DFT results

N₂OSr₃Zn (P4/mmm) by PBEsol => directional harmonic mean hole mass ⟨1/mh*⟩⁻¹ 0.624 m_0, G_VRH 43.75 GPa, E_VRH 110.7 GPa, elastic tensor component C11 136.6 GPa, elastic tensor component C12 40.48 GPa